First-principles data

At the PET-OMat-S (machine-learned potential) level, Cd₂CuV (P4/mmm, #123) (at the lattice parameters of VCuGa₂) (remark: doubtful: a control may not isolate what it is meant to, or may not be quite as described) shows an elastic constant C44 of 138.5 GPa.
According to HSE06, CuGe2P3 (Cc) has a calculated smallest direct gap of 1.133 eV. In experiments on CuGe2P3 (E1, F-43m), the optical gap is 0.9 eV (powder, 300 K, diffuse reflection).
At the SevenNet-0 (machine-learned potential) level, AlGa₂NAs₂ (P3m1, #156) shows a shear modulus (Hill average) of 18.95 GPa, a Young's modulus (Hill average) of 51.98 GPa, an elastic constant C11 of 89.68 GPa, an elastic constant C12 of 69.71 GPa, an elastic constant C13 of 43.03 GPa and an elastic constant C33 of 115.1 GPa.
According to LDA, Cu₂PdCo₂ (C2/m, #12) (magnetic moments in a 120° spiral) has a calculated band gap of 0.00 eV.
According to PET-OMat-S (machine-learned potential), PdSc₅Si₄ (P4/mmm, #123) (remark: doubtful: the cell's symmetry or starting geometry may have kept it from a lower structure; without LO-TO splitting) has a highest zone-center phonon frequency of 269 cm-1.
At the HSE06 level, HfZrTa4Mo2C6 (Pm) (-0.75% biaxial strain in the (010) plane) shows a density of states within about 0.4 eV of the Fermi level of 0.167 states/eV per atom, an energy relative to the unstrained cell of 2.741 meV/atom and a mean in-plane stress, positive in tension of -4.681 GPa.
According to PET-MAD-S 1.6 (machine-learned potential), Hf4IrZn3 (Pmmm) has a shear modulus (Hill average) of 22.70 GPa, a Young's modulus (Hill average) of 64.32 GPa, a Poisson's ratio (Hill average) of 0.417, a longitudinal speed of sound in a polycrystal of 3.490 km/s, a transverse speed of sound in a polycrystal of 1.318 km/s and an elastic Debye temperature of 171.5 K.
According to MACE-MPA-0 (machine-learned potential), Cu₂Co₅Cr (I4/mmm, #139) has a volume of 11.2 Å³/atom.
At the HISS level, ordered Mg₀.₅Zn₀.₅Pt₃ (Fm3̄m, #225) (-1.6% equibiaxial strain in (111)) shows a volume of 14.4 Å³/atom.
At the r2SCAN level, Ge₃Sc₂Se₃Te₃ (R3m, #160) shows a density of states within about 0.4 eV of the Fermi level of 0.200 states/eV per atom.
At the SG4 level, Ti₄Sn₃SrO₁₂ (Amm2, #38) (remark: doubtful) shows a mean electron effective mass of 1.23 m_e.
At the MACE-MPA-0 (machine-learned potential) level, Zr2SnB (R-3m) shows a shear modulus (Hill average) of 28.39 GPa, a Young's modulus (Hill average) of 75.06 GPa, an elastic constant C11 of 135.0 GPa, an elastic constant C12 of 59.43 GPa, an elastic constant C13 of 35.07 GPa and an elastic constant C33 of 111.8 GPa.
At the DD-r2SCANH level, In2TaPO8 (Cmmm) (at 6 GPa) shows a calculated band gap of 3.63 eV.
At the rev-vdW-DF2 level, SnPbS₂ (P4/mmm, #123) shows a volume of 26.7 Å³/atom.
At the PBEsol level, ordered Al₀.₅Ga₀.₅N (P3m1, #156) shows a hole mass (harmonic mean over directions) of 0.686 m_e, a shear modulus (Hill average) of 112.9 GPa, a Young's modulus (Hill average) of 284.2 GPa, an elastic constant C11 of 363.2 GPa and an elastic constant C12 of 132.6 GPa.
At the SOGGA11 level, MnCrV₂ (Fm3̄m, #225) shows an elastic constant C44 of 67.04 GPa, a Poisson's ratio (Hill average) of 0.305, a longitudinal speed of sound in a polycrystal of 6.845 km/s, a transverse speed of sound in a polycrystal of 3.627 km/s and an elastic Debye temperature of 516.0 K.